Calculated properties

DFT-r2SCAN predicts that thoreaulite (Ta2SnO6) has a density ρ of 8.20 g/cm3, an E_hull (compound itself excluded from the hull) of -28 meV/atom and an atomization energy per atom of 6.77 eV/atom.